Calculated properties

We ran r²SCAN on monoclinic Cr$_2$Hf$_2$MoW in C2/m and found that its density of states within about 0.2 eV of the Fermi level is 0.509 states/eV per atom.
When MoRh2Pt in Pmm2 (+2.25% uniaxial strain along [010]) is calculated with r²SCAN, the lattice constant a is 2.736 Å, the lattice constant b is 4.471 Å, the lattice constant c is 4.787 Å, the density is 14.09 g/cm³, the mean distance to the nearest neighbour is 2.716 Å and the shortest distance from Mo to its first shell of neighbours is 2.706 Å.
We ran PBEsol on hexagonal PtSbU in P6$_3$/mmc and found that its energy of formation is -0.46 eV per atom.
We ran r²SCAN on trigonal BaHfPd$_2$Sb$_2$ in P$\bar{3}$m1 and found that its energy of formation is -0.94 eV per atom.
When tetragonal CuNb$_7$ in I4/mmm is calculated with PET-OMAD-S (machine-learned potential), the volume is 16.9 Å³ per atom.
When hexagonal As$_2$Ba$_3$N in P$\bar{6}$2m is calculated with PBEsol, the lowest optical phonon at the zone centre (negative if imaginary) is -39.38 cm⁻¹.
When monoclinic Ge$_3$O$_8$Pb$_5$ in Cm is calculated with GW (G0W0@r²SCAN), the theoretical band gap is 2.57 eV.
We ran PBEsol on BeHgCuS3 in Imm2 and found that its energy of formation is -0.42 eV per atom.
When rhombohedral As$_4$SSc$_4$Zn in R3m (uniaxial strain ∥ [11$\bar{2}$0]: -1%) is calculated with PBEsol (remark: doubtful), the mean electron mass is 2.96 electron masses.
We ran HSE06 on SnGeO4 in Cm and found that its theoretical smallest direct gap is 3.237 eV.
We ran r²SCAN on trigonal Mn$_3$SeTe$_3$Zn in P3m1 (in the Cd$_3$ZnSeTe$_3$ lattice) and found that its largest spin moment on one atom is 4.525 μB and its median energy of the optical transitions is 4.761 eV.
When orthorhombic Ir$_2$W$_3$Zr$_3$ in Pmm2 is calculated with PET-MAD-S 1.6 (machine-learned potential), the shear modulus (Hill average) is 91.07 GPa, the Young's modulus (Hill average) is 235.6 GPa, the Poisson's ratio (Hill average) is 0.294, the longitudinal speed of sound in a polycrystal is 4.639 km/s, the transverse speed of sound in a polycrystal is 2.507 km/s and the elastic Debye temperature is 321.9 K.
We ran r²SCAN on orthorhombic Ni$_4$Si$_3$V in Cmm2 and found that its lowest optical phonon at the zone centre (negative if imaginary) is 85.90 cm⁻¹.
When InSeO3F in P-1 is calculated with r²SCAN, the volume is 14.3 Å³ per atom.
When 1T-NbTe2 in P-3m1 is calculated with PET-MAD-S 1.6 (machine-learned potential) (remark: doubtful: it includes the strain energy of another functional's geometry), the energy relative to the C2/m structure is 21.08 meV/atom.
We ran HSE06+D3 on tetragonal CH$_4$N$_2$Se in P4/nmm and found that its theoretical smallest direct gap is 4.784 eV and its hole mass (harmonic mean over directions) is 1.656 m_e.